When HfScZnAl3 (R3m) is calculated with HSE06 (remark: doubtful: it includes the strain energy of another functional's geometry), the enthalpy of mixing ΔH_mix from the R-3m end members Sc2ZnAl3 and Hf2ZnAl3 is 24.19 meV per atom. When the neutral La self-interstitial in Ag4LaBa3 (No. 123) (32-atom supercell) is calculated with r2SCAN, the N(E) within ~0.4 eV of E_F is 0.807 states/eV per atom. We ran optB88-vdW on a (001)-oriented CuScCaSe3 surface (No. 11) (16.9 Å thin film) (remark: doubtful: it includes the strain energy of another functional's geometry) and found that its γ_surf is 0.5 J m⁻². We ran N12 on a (100)-oriented Y4AsTe3 surface (No. 139) (6.0 Å thin film) and found that its vacuum work function is 3.0 eV. When SnVS4 (No. 74) is calculated with r2SCAN+rVV10, the N(E) within ~0.4 eV of E_F is 0.440 states/eV per atom, the spin polarization near E_F is 77.13 % and the largest on-site spin moment is 1.238 Bohr magnetons. We ran r2SCAN on a (001)-oriented KBH4 surface (No. 137) (13.0 Å thin film) and found that its electron affinity (EA) is 0.5 eV. We ran PBEsol on a (100)-oriented IrTiHf2O8 surface (No. 35) (10.0 Å thin film) and found that its net spin moment is 0.0 μB per atom. We ran HISS on a (001)-oriented Rh2CrTe4 surface (No. 12) (17.8 Å thin film) (remark: doubtful: it includes the strain energy of another functional's geometry) and found that its γ_surf is 1.3 J m⁻². When a (11-20) film of ScCuO2 (about 10 Å thick, with Y for the outermost Sc) is calculated with PBEsol, the mean nearest-neighbour (NN) spacing is 1.869 Å, the geometric thickness (center to center of the outermost atoms) is 8.033 Å and the shortest interatomic distance between a substituted site and the remainder of the film is 2.129 Å. We ran r2SCAN on a (10-10)-oriented GaRh3Sc2 surface (No. 164) (3.8 Å thin film) and found that its mean nearest-neighbour (NN) spacing is 2.527 Å, its distance between the top and bottom atomic planes of the slab is 2.912 Å and its shortest interatomic distance is 2.447 Å. We ran PBEsol on a neutral H interstitial defect in ordered AlP0.875As0.125 (No. 6) (32-atom host supercell, chemical potentials taken from the elemental phases) (remark: doubtful) and found that its formation enthalpy is 1.7 eV. We ran HSE12s on a (100)-oriented TiSr2O3F2 surface (No. 129) (5.6 Å thin film) and found that its E_vac − E_VBM is 6.7 eV. We ran r2SCAN on a neutral Cu interstitial in LaCu4AsP2 (P4/nmm) (32-atom cell) and found that its largest atomic shift in the host crystal is 0.051 Å. When Al8CuPtRh2 (No. 21) is calculated with r2SCAN (remark: doubtful: the cell's symmetry or starting geometry may have kept it from a lower structure), the N(E) within ~0.4 eV of E_F is 0.371 states/eV per atom. We ran r2SCAN+SOC on the (10-10) surface of Au5Ag (P-62m) (17.2 Å film) and found that its computed E_gap is 0.0 eV. When Al-site Zn in Al2Pt3Zr (No. 194) (on 1 of 12 sublattice sites) is calculated with r2SCAN+rVV10, the substitutional energy is 0.9 eV.